Simulation summary

InAl4P5 (No. 82) by LDA (remark: doubtful) → electron band mass 0.33 mₑ
MgCd2ZnSe4 (No. 25) by PBEsol → B_0 53 GPa